First-principles data

crystal & space group & method & remark & energy of formation [eV/atom] & experiment \\
\hline
Ga10AlInP10As2 & P1 & SevenNet-l3i5+D3(BJ) (machine-learned potential) & - & -0.2 & - \\
Hg₃Zn₂CdS₃Se₃ & P31m, no. 157 & DFT (r2SCAN) & - & -0.5 & - \\
ordered Hf₀.₅Zr₀.₅Si₂ & Amm2, no. 38 & PET-OMAD-S (machine-learned potential) & - & -0.7 & - \\
Fe₃Co₄Ni₅ & Pmmm, no. 47 & DFT (r2SCAN) & doubtful: it includes the strain energy of another functional's geometry & -0.1 & - \\
InBAlAs3 & Imm2 & DFT (r2SCAN) & - & -0.1 & - \\
Pd2Ni5 & C2/m & PET-OMat-S (machine-learned potential) & - & 0.0 & - \\
Janus PtSSe & P3m1, no. 156 & DFT (LDA) & doubtful: it includes the strain energy of another functional's geometry & -0.5 & - \\
In₂Ga₃AlP₆ & Cm, no. 8 & MACE-MPA-0 (machine-learned potential) & - & -0.4 & - \\
HfGeSi₂O₈ & I-4m2, no. 119 & DFT-PBE & - & -2.4 & - \\
FeB-type TiSi & - & DFT (LDA) & doubtful: it includes the strain energy of another functional's geometry & -0.8 & formation enthalpy -39.2 kcal/mol, or -0.85 eV/atom (orthorhombic) \\
InGa2AsP2 & Cc & AM05 & doubtful: it includes the strain energy of another functional's geometry & -0.3 & - \\
NiCdSn₂ & P-3m1, no. 164 & DFT-PBEsol & - & -0.2 & - \\
ordered Cd₀.₅Zn₀.₅Se & Pmc2₁, no. 26 & DFT-PBEsol & - & -0.6 & - \\
HfGeZrTiO₈ & I-4, no. 82 & DFT-PBEsol & - & -3.1 & - \\
MgZnAsCl & P3m1, no. 156 & PET-MAD-S 1.6 (machine-learned potential) & doubtful: it includes the strain energy of another functional's geometry & -0.9 & - \\
W3MoSe6Te2 & Pm & PBE+D3(BJ) & - & -0.5 & - \\
ZrSSe & P3m1 & DFT (LDA) & - & -1.5 & - \\
Pb4SnSe4Te & R3m & DFT-PBEsol & - & -0.5 & - \\
Nb₄C₂PS & P-6m2, no. 187 & DFT (r2SCAN) & doubtful: it includes the strain energy of another functional's geometry & -0.9 & - \\
MnP & Pnma, no. 62 & PET-OMat-S (machine-learned potential) & - & -0.7 & formation enthalpy -23 kcal/mol (298 K) \\
ScCu₂InO₄ & P-3m1, no. 164 & SevenNet-l3i5+D3(BJ) (machine-learned potential) & - & -1.8 & - \\
SnSi₃CGe₃ & Pm, no. 6 & WC & - & 0.3 & - \\
AlInGa6N8 & Cm & PET-MAD-S 1.6+D3(BJ) (machine-learned potential) & - & -0.7 & - \\
Mo₃Al₃SiGe₂ & C2, no. 5 & LAK & doubtful: it includes the strain energy of another functional's geometry & -0.3 & - \\